Simulation summary

r2SCAN on HSE06 geometries run on ferroelectric orthorhombic HfO₂, complex formed by a Sc-for-Hf substitution and a C-for-O substitution (Sc(Hf)–C(O)), charge 0, spin 1/2, on the O site with 3 Hf at a mean 2.10 Å, about C1 symmetry, nucleus: O with 2 Hf at 2.00 to 2.05 Å and 1 Sc at 2.31 Å, 2.86 Å from the atom with the most spin (remark: this charge is never the stable one; the electron may be partly the host's own) finished: quadrupolar coupling constant χ of oxygen-17 = 0.96 MHz, atomic spin population (Voronoi partitioning) = 0.029 electrons
r2SCAN on HSE06 geometries run on corundum (Al₂O₃), Re-for-Al substitution (Re(Al)), charge -1, spin 1/2, about C1 symmetry, nucleus: O with 3 Al at 1.79 to 1.94 Å and 1 Re at 2.08 Å, 2.08 Å from the atom with the most spin finished: quadrupolar coupling constant χ of oxygen-17 = 2.58 MHz, atomic spin population (Voronoi partitioning) = 0.051 electrons